Within HSE06+D3, GeI3 (No. 148) (in the unit cell of GeBr3) is found to have a computed VBM–CBM gap of 2.6 eV.